DFT results

r2SCAN-D4//ωB97X-D3(BJ) run on gaseous CoMe2, name: dimethylcobalt finished: electronic energy of the doublet relative to the quartet = 0.23 eV
ωB97X-D3(BJ) run on gaseous InH3(AsH3), name: (arsine)trihydridoindium finished: Hirshfeld charge on the In atom = 0.25 e, Hirshfeld charge on each lone H on the central In = -0.16 e, Hirshfeld charge on the arsine ligand = 0.24 e
r2SCAN+rVV10 run on wurtzite GaN with Nd on 4.17% of the cation sites, stress-free, one quasi-random Ga46Nd2N48 cell, single domain (remark: this method missed its lab check) finished: piezoelectric constant d33 = 3.2 pm/V, piezoelectric constant d31 = -1.7 pm/V, piezoelectric constant d15 = -3.9 pm/V, piezoelectric constant d33,f of a clamped film (along c) = 2.30 pm/V
r2SCAN+rVV10 run on AlCl3 adsorbed on Ge(111)-(1×1)-Cl with monolayer Cl termination of the top Ge atoms, coverage 0.80 × 10¹⁴ cm⁻², molecular state (remark: not checked against measurements; counts from the monomer, though the vapour can be largely dimers) finished: adsorption energy (negative if bound) = -0.37 eV